NiHf2GeTe5 (Cmcm) was studied in r2SCAN+rVV10, where its ΔE<sub>f</sub> equals -0.57 eV atom⁻¹. the (110) CaPbMgSnTe<sub>4</sub> surface (Pmmm, orthorhombic) was studied in r2SCAN+rVV10, where its surface formation energy equals 0.46 J/m^2. Within DFT-PBEsol, LaFe2Ge2 (I4/mmm) is found to have a ΔE<sub>f</sub> of -0.49 eV atom⁻¹. Within DFT-r2SCAN, Zn<sub>3</sub>Ge<sub>3</sub>N<sub>4</sub> (P1, triclinic) is found to have a ρ<sub>calc</sub> of 5.99 g/cm³, a ΔE vs. competing phases of 77 meV per atom, a crystal binding energy relative to isolated atoms of 3.71 eV atom⁻¹ and a N(E<sub>F</sub>) of 0.06 per eV per atom. Within DFT-r2SCAN, CsK<sub>2</sub>LiGe<sub>3</sub>Si (Pnma, orthorhombic) is found to have a volume per atom of 31.1 Å³/atom. Within DFT-PBEsol, Ni23B6 (Fm-3m) is found to have a ρ<sub>calc</sub> of 8.60 g/cm³, a ΔE vs. competing phases of 29 meV per atom and a N(E<sub>F</sub>) of 1.05 per eV per atom. SrMn(CO<sub>3</sub>)<sub>2</sub> (P2<sub>1</sub>/m, monoclinic) was studied in r2SCAN+U, where its largest local moment equals 4.28 Bohr magnetons, its magnetic polarization J equals 0.00 T and its energy change from FM to the most stable non-FM ordering equals -6 meV per magnetic atom. Within r2SCAN+U, flinkite (Mn<sub>3</sub>(AsO<sub>4</sub>)(OH)<sub>4</sub>) is found to have an energy gain of the lowest magnetic state found (collinear or noncollinear) over the trial's own order of 0.0 meV per magnetic atom, an energy lowering due to spin noncollinearity with the structure frozen of 0.0 meV per magnetic atom, an energy gain of noncollinear order over the lowest collinear state of 0.0 meV per magnetic atom, a noncoplanar stabilization energy relative to the most stable coplanar or collinear spin configuration of 0.0 meV per magnetic atom, an E<sub>FM</sub> − E<sub>min</sub> (minimum over collinear and non-collinear orders) of 8 meV per magnetic atom and a net magnetization after relaxing the spin orientations of 0.00 T. LiFe<sub>3</sub>Ni<sub>3</sub>SiP<sub>3</sub> (Amm2, orthorhombic) was studied in DFT-r2SCAN, where its ρ<sub>calc</sub> equals 5.98 g/cm³, its ΔE vs. competing phases equals 38 meV per atom, its crystal binding energy relative to isolated atoms equals 4.51 eV atom⁻¹ and its N(E<sub>F</sub>) equals 0.48 per eV per atom. Within r2SCAN+rVV10, calcium yttrium sulfide (CaY<sub>2</sub>S<sub>4</sub>) (P2/m, monoclinic) is found to have a volume per atom of 25.0 Å³/atom. Within DFT-r2SCAN, Ni<sub>2</sub>TeO<sub>6</sub> (P312, trigonal) is found to have a rigidity modulus of 33 GPa and an elastic modulus (E) of 82 GPa. Within r2SCAN+rVV10, NbAsS<sub>5</sub> (P-1, triclinic) is found to have a volume per atom of 23.5 Å³/atom. Within DFT-r2SCAN, Mg<sub>3</sub>ZrB<sub>6</sub>O<sub>14</sub> (Cm, monoclinic) is found to have a ΔE<sub>f</sub> of -2.87 eV atom⁻¹. Within DFT-r2SCAN, the (20-23) Cr<sub>2</sub>TeSe surface (P-6m2, hexagonal) is found to have a surface formation energy of 0.49 J/m^2. tantalum vanadium oxide (TaVO<sub>5</sub>) (P4/n, tetragonal) was studied in DFT-r2SCAN, where its net magnetic moment μ equals 0.00 μB per atom. Within AMSET (on r2SCAN's bands), Zn<sub>2</sub>InPTe<sub>2</sub> (Imm2, orthorhombic) (light: sun, lifetime: 1, gap: HSE06, bands: semilocal) is found to have a μ<sub>n</sub> in the cell of 848.5 cm²/Vs and a μ<sub>h</sub> in the photovoltaic cell of 123.3 cm²/Vs.